Simulation summary

pristine ruthenium (0001) substrate, C atom (bonded to 2 H, C and Ru) of intact adsorbed RuCpEt(CO)2, coverage 0.99 per nm² by RPBE ΔSCF on r2SCAN+rVV10 geometries (remark: not checked against measurements; at best metastable, as a reacted form is lower) → core-level C 1s binding-energy shift (relative to C bonded to 2 H, C and Ru in gaseous RuCpEt(CO)2, after adding the adsorbate-free surface's work function) -1.01 eV
low-cristobalite SiO2 (101) facet terminated by single silanols at 4.9/nm², C atom (in C2H6InO3; bonded to 3 H and In) of the adsorbed product of the step O-InMe2* + O3 → O-InMe(OOOMe)* (earlier: InMe3 binds at O-H and loses Me as CH4), coverage 0.61 per nm² by HSE06 ΔSCF on r2SCAN+rVV10 geometries (remark: not checked against measurements; the product may have lower forms) → C 1s XPS chemical shift vs. gas-phase In(CH3)3 (C bonded to 3 H and In) 0.58 eV
O(2×1)/Mo(110) with threefold-hollow adsorption at θ_O = 0.5, C atom (bonded to 2 C and S) of intact adsorbed PhSH, coverage 0.89 per nm² by PBEsol ΔSCF on r2SCAN+rVV10 geometries (remark: not checked against measurements) → core-level C 1s binding-energy shift (relative to C bonded to 2 C and S in gaseous PhSH, after adding the adsorbate-free surface's work function) -0.97 eV
clean TiN(100), C atom (bonded to 3 H and C) of intact adsorbed EtSH, coverage 0.86 per nm² by RPBE ΔSCF on r2SCAN+rVV10 geometries (remark: not checked against measurements; the hole is probably overscreened in this small cell) → core-level C 1s binding-energy shift (relative to C bonded to 3 H and C in gaseous EtSH, after adding the adsorbate-free surface's work function) -1.86 eV
hydroxylated (-111) face of monoclinic-phase HfO2 bearing 2.3 terminal and 2.3 bridging OH groups per square nanometer, C atom (in C5HF6O2; bonded to 3 F and C; one of 2 alike) of reacted hexafluoroacetylacetone (enol) (split into C5HF6O2 (on Hf) and H (on O)), coverage 0.76 per nm² by r2SCAN ΔSCF on r2SCAN+rVV10 geometries (remark: not checked against measurements; other products may be lower) → C 1s core-electron binding energy shift (ΔCEBE) relative to isolated Hhfac (C attached to 3 F and C, bonds to non-H atoms of 1.32, 1.34, 1.35 and 1.54 Å) -1.21 eV, initial-state part of the C 1s shift (relative to C bonded to 3 F and C in gaseous Hhfac, 1.32, 1.34, 1.35 and 1.54 Å from its heavy neighbours) -0.17 eV, final-state (screening) part of the C 1s shift (relative to C bonded to 3 F and C in gaseous Hhfac, 1.32, 1.34, 1.35 and 1.54 Å from its heavy neighbours) -1.04 eV
clean RuAl(110), C atom (bonded to H and 2 C) of intact adsorbed aniline, coverage 1.00 per nm² by RPBE ΔSCF on r2SCAN+rVV10 geometries (remark: not checked against measurements) → C 1s CLS after adding the surface's pre-adsorption work function (ref. C in gas-phase aniline, bonded to H and 2 C, non-H neighbours at 1.39 and 1.40 Å) -0.88 eV
pristine tungsten (110) substrate, C atom (bonded to 3 H and C) of intact adsorbed EtCOOH, coverage 0.88 per nm² by PBEsol ΔSCF on r2SCAN+rVV10 geometries (remark: not checked against measurements) → C 1s core-level shift vs. C bonded to 3 H and C in gaseous propanoic acid (adsorbate-free surface work function added) -1.48 eV
(0001)-oriented β-Si3N4 with surface concentrations of 6.0 × 10¹⁴ NH2/cm² and 6.0 × 10¹⁴ NH/cm², C atom (in C9H24HfN3; bonded to 2 H, N and C; one of 3 alike) of the adsorbed product of the step N-H* + Hf(NEtMe)4 → N-Hf(NEtMe)3* + HNEtMe, coverage 0.67 per nm² by r2SCAN ΔSCF on r2SCAN+rVV10 geometries (remark: not checked against measurements; the product may have lower forms) → C 1s binding energy shift relative to C bonded to 2 H, N and C in gas-phase Hf(NEtMe)4 -1.39 eV, initial-state part of the C 1s shift (relative to C bonded to 2 H, N and C in gaseous Hf(NEtMe)4) -0.55 eV, final-state (screening) part of the C 1s shift (relative to C bonded to 2 H, N and C in gaseous Hf(NEtMe)4) -0.84 eV
Ir(111)-(2×2)-O (θ = 1/4, fcc sites), C atom (bonded to 3 H and C; one of 2 alike) of intact adsorbed AlMe2(OiPr), coverage 0.98 per nm² by PBEsol ΔSCF on r2SCAN+rVV10 geometries (remark: not checked against measurements; at best metastable, as a reacted form is lower) → core-level C 1s binding-energy shift (relative to C bonded to 3 H and C in gaseous AlMe2(OiPr), after adding the adsorbate-free surface's work function) -0.75 eV
pristine α-Al2O3(0001), C atom (in C8H24N4Ta; bonded to 3 H and N; one of 8 alike) of reacted Ta(NMe2)5 (split into C8H24N4Ta (on Al and O) and C2H6N (on Al)), coverage 0.73 per nm² by PBEsol ΔSCF on r2SCAN+rVV10 geometries (remark: not checked against measurements; other products may be lower) → core-level C 1s binding-energy shift (relative to C bonded to 3 H and N in gaseous Ta(NMe2)5) 0.30 eV
SiO2 on the polar faces of 4H-SiC (model 4), C atom (bonded to 1 O at 1.40 Å and 3 C at 1.63 to 1.67 Å; bonded to the added O; 0.9 Å into the 4H-SiC from the interface at the Si face (0001) of 4H-SiC) at a C dangling bond (backed by three C, a C on a Si site of the top layer) with added OH (charge 0; 0.2 Å into the amorphous SiO2 from the interface at the Si face (0001) of 4H-SiC) in a stack by r2SCAN ΔSCF on HSE06 geometries (remark: atoms' shifts narrowly missed their lab check; one small model of the interface) → C 1s chemical shift relative to the same atom in the absence of the defect 1.46 eV
clean AlN(10-10), C atom (bonded to H and 2 O, and to N of the surface) of intact adsorbed HCOOH, coverage 1.08 per nm² by r2SCAN ΔSCF on r2SCAN+rVV10 geometries (remark: not checked against measurements; at best metastable, as a reacted form is lower) → C 1s core-level binding energy shift ΔE_B referenced to C coordinated by H and 2 O in the free HCOOH molecule -3.10 eV, initial-state part of the C 1s shift (relative to C bonded to H and 2 O in gaseous HCOOH) -0.70 eV, final-state (screening) part of the C 1s shift (relative to C bonded to H and 2 O in gaseous HCOOH) -2.40 eV
diamond cubic Si (Fd-3m), C on Si's site next to Te on Si's site, charge 0, atom: C with 3 Si at 1.87 to 1.88 Å, part of the defect by PBEsol ΔSCF on r2SCAN geometries (remark: such values missed their lab check; one k-point can split like atoms by about 0.3 eV) → C 1s XPS chemical shift vs. C on the Si site (q = 0) -1.71 eV